| compound | case | method | remark | result |
|---|---|---|---|---|
| gaseous Y(OH)(OEt)2 | name: diethoxo(hydroxo)yttrium | ωB97M-V without VV10//ωB97X-D3(BJ) | - | molecular dipole moment 0.22 D |
| amorphous phase of In-Ga-Zn-O with 2:1:2 cation stoichiometry | In atom (bonded to 5 O; 3.41 Å from the defect) at an O vacancy with one H 3.5 Å away (charge -1; as H on metal; the missing O was bonded to 1 In, 1 Ga and 1 Zn; the metals nearest to the vacant site are Zn at 1.7 Å, In at 1.9 Å, In at 2.4 Å, Zn at 3.3 Å and In at 3.4 Å) | r2SCAN | such values missed their lab check, which had only other elements; a learned potential made the glass; it may ionize in a larger cell; metals trap two of the electrons, and in HSE06 such forms are almost never as stable as charge +1 | ¹¹⁵In quadrupolar coupling constant C_Q 184 MHz; EFG asymmetry parameter η 0.49 |
| α-cristobalite SiO2(101) surface with 4.9 single silanol groups per nm² | band of the rock of CH3 bonded to N (mixed with the antisymmetric deformation of CH3 bonded to N; the highest in wavenumber of 3 such; 3 modes per cell) at the reacting site after the step O-H* + HfCp(NMe2)3 → O-Hf(NMe2)3* + CpH, supercell cross-section 1.6 nm² | PBEsol | not checked against measurements; the product may have lower forms; rough, from few k-points | absolute IR intensity A per cell (E ∥ surface, both directions summed) 100 km/mol |
| one additional Co atom in an sp²-bonded amorphous BN network | averaged over the lowest-energy site in each cell | PBEsol on r²SCAN geometries | not checked against measurements; the glass is a bond-switching model | trap level Et − Ev (+/2+) 0.22 eV |